| Compound | Symmetry | Theory | Valence-band separation E$_{v1}$ − E$_{v2}$ [eV] |
|---|---|---|---|
| CuScSeS | C2/m, No. 12 | r2SCAN meta-GGA | 0.04 |
| barium strontium oxide Ba$_2$SrO$_3$ | Immm, No. 71 | r2SCAN meta-GGA | 0.16 |